crystal & space group & system & method & calculated bandgap energy [eV] \\
\hline
rubidium gold copper telluride Rb$_2$AuCuTe$_2$ & - & (100) surface slab, about 8 Å thick, orientation given in the ordered crystal's axes, with thallium in place of the outermost rubidium & DFT (LDA) & 0.3 \\
Ta4IrCo & P4/mcc & (101) surface, 5.9 Å film & DFT-PBEsol & 0.0 \\
strontium nickel phosphide SrNi$_5$P$_2$ & Immm, #71 & - & optPBE-vdW & 0.0 \\
Cd$_2$HgSSe$_2$(010) & Cmc2$_1$, #36 & 7.4 Å thick film & DFT-HSE06 & 2.0 \\